Computed values

Q: What does optB88-vdW//r2SCAN+rVV10 give for the reaction Hf(NMe2)4 → C8H23HfN4* + H* (by C-H scission; Hf(NMe2)4 = tetrakis(dimethylamido)hafnium) at a full inhibitor layer of aniline (bound by aniline → aniline*; 1.8 per nm²) on bare Pt(111) (1.67 nm² cell) (remark: not checked against measurements)?
A: The ΔETS (vs. separated reactants) is -0.26 eV, the activation energy from the adsorbed state is 1.04 eV, the TS energy on the inhibited surface relative to that on the uninhibited surface, each at its best site is 2.66 eV and the ΔEr for forming the adsorbed products from the non-interacting reactants is -0.84 eV.

Q: What does optB88-vdW//r2SCAN+rVV10 give for the reaction [C2H3O2]* + Ru(dmbd)(CO)3 → [C2H3O2]Ru(dmbd)(CO)2* + CO (Ru(dmbd)(CO)3 = tricarbonyl(2,3-dimethylbutadiene)ruthenium) at a full inhibitor layer of acetic acid (bound by AcOH + OH* → C2H3O2* + H2O; 3.4 per nm²) on a-SiO2 with a surface OH coverage of 4.1 per nm² (1.45 nm² cell) (remark: not checked against measurements; an unconfirmed saddle; one patch of a glass that a learned potential made; the slab has a lower form)?
A: The ΔETS (vs. separated reactants) is 0.66 eV and the activation energy from the adsorbed state is 1.62 eV.